isolated Sr atom on substrate-free 1T-ZrS2 single layer with a cross-layer S vacancy pair on nearest-neighbour top and bottom sites, where it lands by r2SCAN+rVV10 (remark: the spin state depends on the k-mesh) → site-projected moment of Sr (Hirshfeld scheme) 0.00 μB, total magnetic moment 0.0 μB